| Formula | Space group | System | Theory | Remark | Result |
|---|---|---|---|---|---|
| Al2Mg3Si3O12 garnet | - | Mg-on-Al antisite (MgAl) | r²SCAN with HSE06 band edges | further charges may be stable | trap level Et − Ev (0/−1) 1.59 eV; trap depth Ec − Et (0/−1) 5.47 eV |
| AlW2V(111) surface | Ama2 | outermost layer VW, subsurface VW and 2 W | r2SCAN meta-GGA | - | E_vac − EF 3.6 eV |